First-principles data

Task: estimate the DFT (r2SCAN) result for GeNi₂Zn (No. 225) (remark: metallic, and in good metals electrons carry most of the heat).
Answer: electronic thermal conductivity from the Wiedemann–Franz law at room temperature 49 W/(m K), ratio of bulk to shear moduli (K/G) 4.19, speed of sound (longitudinal) 5.10 km/s, vt 2.17 km/s, mean sound velocity vm 2.45 km/s, T_Debye 321 K and theoretical minimum κL 1.0 W/(m K)

Task: estimate the r2SCAN+rVV10 result for LaPtSb (No. 194).
Answer: elastic stiffness C11 175 GPa, elastic stiffness C12 122 GPa, elastic stiffness C13 59.1 GPa, elastic stiffness C33 113 GPa and elastic stiffness C44 37.8 GPa

Task: estimate the DFT (r2SCAN) result for TaNbPd6 (Pmm2).
Answer: D(EF) with spin-orbit interaction 0.51 per eV per atom

Task: estimate the hybrid DFT (HSE06) result for MgV4Se8 (C2/m).
Answer: calculated lowest direct bandgap 0.29 eV

Task: estimate the DFT (r2SCAN) result for Ge₂NiSc₂ (No. 127).
Answer: mean atoms-in-molecules (AIM) charge on Sc 1.47 e, mean atoms-in-molecules (AIM) charge on Ni -0.65 e and mean atoms-in-molecules (AIM) charge on Ge -1.15 e

Q: What does r2SCAN shifted to the HSE06 gap give for Ca5PaN5 (C2/m)?
A: The static refractive index n(0) is 2.55, the electronic dielectric constant is 6.50, the RI at 589 nm is 2.63, the Δn (long-wavelength limit) is 0.154, the birefringence Δn at 589 nm is 0.413 and the direct absorption onset at α = 1 μm⁻¹ is 1.24 eV.

Task: estimate the DFT (r2SCAN) result for CaInIrZn (No. 12).
Answer: average atomic basin volume of calcium from Bader analysis 14.3 Å^3, average atomic basin volume of iridium from Bader analysis 27.4 Å^3, average atomic basin volume of zinc from Bader analysis 18.3 Å^3 and average atomic basin volume of indium from Bader analysis 23.6 Å^3

Task: estimate the r2SCAN+rVV10 result for TlPaBr6 (C2/m).
Answer: effective hole mass parallel to b 1.2 m_e, mh at 4° to the (100) plane normal 3.0 m_e and effective hole mass along a direction tilted 4° from the c axis 11 m_e